When Li_K in potassium sodium niobate (Pm, monoclinic) (1 of 4 replaced) is calculated with DFT-HSE06, the calculated widest gap near the Fermi level is 3.129 eV and the calculated gap between filled and empty levels is 3.129 eV.
We ran r2SCAN+rVV10+SOC on Si_In (site 2 of 4) in In₄GaAlSb₆ (C2, monoclinic) (1 of 12 replaced) and found that its density of states within about 0.4 eV of the Fermi level is 0.386 states/eV per atom.
When neutral v_Y in Y₂Ni₂O₇ (Fd-3m, cubic) (relative to the pure elements, supercell of 44 atoms) is calculated with optPBE-vdW (remark: doubtful: it includes the strain energy of another functional's geometry), the formation energy is 12.93 eV.
We ran rev-vdW-DF2 on a nanosheet of Ag₂BrI (P6₃mc, hexagonal) (thickness of 2 layers) (remark: doubtful) and found that its ionization potential is 6.24 eV.
We ran DFT-HSE06 on neutral Hᵢ in BaOsBiO₆ (P312, trigonal) (relative to the pure elements, supercell of 27 atoms) (remark: doubtful: it includes the strain energy of another functional's geometry) and found that its formation energy is 1.58 eV.
We ran mBEEF on Fe_Rh in skutterudite rhodium triarsenide (1 of 8 replaced) (remark: doubtful: it includes the strain energy of another functional's geometry) and found that its substitution energy is 1.40 eV.
We ran Stillinger-Weber (force field) on Cd₆Te₅Se (Cm, monoclinic) and found that its elastic Debye temperature is 197.7 K.
We ran vdW-DF-cx on Al_Zn (site 1 of 2) in CrZn₆ (I4/mmm, tetragonal) (1 of 24 replaced) and found that its density of states within about 0.4 eV of the Fermi level is 0.415 states/eV per atom, its spin polarisation near the Fermi level is -16.37 %, its net spin moment of the cell is 0.805 μB and its largest spin moment on one atom is 1.261 μB.